Simulation summary

ilmenite-type CaSnO₃(0001)/tetragonal K₂MgH₄(001) heterostructure / r2SCAN+rVV10 with HSE06 band edges / ΔE_v (CaSnO₃ relative to K₂MgH₄): -2.22 eV / ΔE_c (CaSnO₃ relative to K₂MgH₄): -2.02 eV
orthorhombic Ag₂SeO₄(011)/tetragonal PrOI(001) heterostructure / r2SCAN+rVV10 with HSE06 band edges (remark: 4f levels left out) / ΔE_v (Ag₂SeO₄ relative to PrOI): 0.24 eV / ΔE_c (Ag₂SeO₄ relative to PrOI): -2.05 eV
tetragonal AlGaAs₂(001) [zincblende (100)]/monoclinic ZnAs₂(100) heterostructure / r2SCAN+rVV10 with HSE06 band edges / ΔE_v (AlGaAs₂ relative to ZnAs₂): 0.04 eV / ΔE_c (AlGaAs₂ relative to ZnAs₂): 0.91 eV
cubic BP(110)/cubic AlSb(110) heterostructure / r2SCAN+rVV10 with HSE06 band edges / ΔE_v (BP relative to AlSb): 0.30 eV / ΔE_c (BP relative to AlSb): 0.70 eV
cubic ZnGa₂O₄(110)/orthorhombic BaZnF₄(010) heterostructure / r2SCAN+rVV10 with HSE06 band edges / ΔE_v (ZnGa₂O₄ relative to BaZnF₄): 1.73 eV / ΔE_c (ZnGa₂O₄ relative to BaZnF₄): -1.02 eV
cubic BP(110)/rhombohedral AgInO₂(01-12) heterostructure / r2SCAN+rVV10 with HSE06 band edges / ΔE_v (BP relative to AgInO₂): 1.09 eV / ΔE_c (BP relative to AgInO₂): 1.42 eV
zircon-type ZrSiO₄(100)/cubic BaF₂(110) heterostructure / r2SCAN+rVV10 with HSE06 band edges / ΔE_v (ZrSiO₄ relative to BaF₂): 1.54 eV / ΔE_c (ZrSiO₄ relative to BaF₂): -0.80 eV
orthorhombic MgTi₂O₅(110)/orthorhombic SrCO₃(101) heterostructure / r2SCAN+rVV10 with HSE06 band edges / ΔE_v (MgTi₂O₅ relative to SrCO₃): -0.69 eV / ΔE_c (MgTi₂O₅ relative to SrCO₃): -2.64 eV
I-42d CuGaSe2(110) on P-4m2 AlGaAs2(112) [zincblende (110)], fit 2 / r2SCAN+rVV10 with dielectric-dependent hybrid r2SCAN band edges (remark: not checked against measurements) / ΔE_v (CuGaSe₂ relative to AlGaAs₂): 0.09 eV / ΔE_c (CuGaSe₂ relative to AlGaAs₂): -0.45 eV
I-42d CuAlS2(110) on I-42d ZnGeP2(110) / HSE (remark: not checked against measurements) / ΔE_v (CuAlS₂ relative to ZnGeP₂): -0.63 eV / ΔE_c (CuAlS₂ relative to ZnGeP₂): 0.63 eV
pyrite-type RuTe₂(100)/hexagonal MnTe(10-10) heterostructure / r2SCAN+rVV10 with HSE06 band edges / ΔE_v (RuTe₂ relative to MnTe): -0.76 eV / ΔE_c (RuTe₂ relative to MnTe): -1.12 eV
cubic ZnS(110)/tetragonal AgAlS₂(110) heterostructure / r2SCAN+rVV10 with dielectric-dependent hybrid r2SCAN band edges (remark: this method missed its lab check) / ΔE_v (ZnS relative to AgAlS₂): -0.45 eV / ΔE_c (ZnS relative to AgAlS₂): -0.29 eV
P-3m1 MgO2H2(0001) on P-3m1 TiS2(0001) / r2SCAN+rVV10 with HSE06 band edges / ΔE_v (MgO₂H₂ relative to TiS₂): -0.77 eV / ΔE_c (MgO₂H₂ relative to TiS₂): 5.16 eV
tetragonal AlInAs₂(112) [zincblende (110)]/tetragonal CdSnP₂(110) heterostructure, lattice match 2 / r2SCAN+rVV10 with HSE06 band edges (remark: not checked against measurements) / ΔE_v (AlInAs₂ relative to CdSnP₂): 0.19 eV / ΔE_c (AlInAs₂ relative to CdSnP₂): 0.39 eV
orthorhombic InGaN₂(110) [wurtzite (10-10)]/monoclinic Te₂O₅(001) heterostructure / r2SCAN+rVV10 with HSE06 band edges / ΔE_v (InGaN₂ relative to Te₂O₅): 1.34 eV / ΔE_c (InGaN₂ relative to Te₂O₅): -0.40 eV
tetragonal AlInP₂(100) [zincblende (110)]/cubic CdS(110) heterostructure / HSE (remark: not checked against measurements) / ΔE_v (AlInP₂ relative to CdS): 0.86 eV / ΔE_c (AlInP₂ relative to CdS): 0.94 eV
Fd-3m Si(110) on F-43m SiGe(110) / HSE (remark: not checked against measurements) / ΔE_v (Si relative to SiGe): -0.45 eV / ΔE_c (Si relative to SiGe): -0.35 eV [measured: the interface of Si with Si0.5Ge0.5: valence band offset 360 meV (Si0.5Ge0.5's edge is the higher, film, strained, on unstrained Si (y = 0), error 60 meV, in situ x-ray photoemission), conduction band offset 130 meV (Si0.5Ge0.5's edge is the higher, film, strained, on Si0.75Ge0.25 buffer, error 60 meV, in situ x-ray photoemission)]
tetragonal AgInS₂(110)/tetragonal ZnGeAs₂(110) heterostructure / HSE (remark: not checked against measurements) / ΔE_v (AgInS₂ relative to ZnGeAs₂): -0.98 eV / ΔE_c (AgInS₂ relative to ZnGeAs₂): -0.57 eV
Fm-3m PbS(100) on 6H SiC(10-10) / r2SCAN+rVV10 with HSE06 band edges / ΔE_v (PbS relative to SiC): 1.26 eV
trigonal Tm₂O₂S(0001)/rhombohedral InSe(0001) heterostructure / r2SCAN+rVV10 with HSE06 band edges (remark: 4f levels left out) / ΔE_v (Tm₂O₂S relative to InSe): -0.45 eV / ΔE_c (Tm₂O₂S relative to InSe): 2.56 eV
perovskite NdGaO₃(100)/monoclinic HfSe₃(001) heterostructure / r2SCAN+rVV10 with HSE06 band edges (remark: 4f levels left out) / ΔE_v (NdGaO₃ relative to HfSe₃): -1.62 eV / ΔE_c (NdGaO₃ relative to HfSe₃): 3.23 eV
tetragonal InGaAs₂(100) [zincblende (110)]/tetragonal AgInSe₂(110) heterostructure / r2SCAN+rVV10 (remark: not checked against measurements) / ΔE_v (InGaAs₂ relative to AgInSe₂): 0.39 eV / ΔE_c (InGaAs₂ relative to AgInSe₂): 0.28 eV
orthorhombic YF₃(101)/trigonal ZrSe₂(0001) heterostructure / r2SCAN+rVV10 with HSE06 band edges / ΔE_v (YF₃ relative to ZrSe₂): -4.79 eV / ΔE_c (YF₃ relative to ZrSe₂): 4.68 eV
C-type Lu₂O₃(110)/cubic PbS(110) heterostructure / r2SCAN+rVV10 with HSE06 band edges / ΔE_v (Lu₂O₃ relative to PbS): -2.47 eV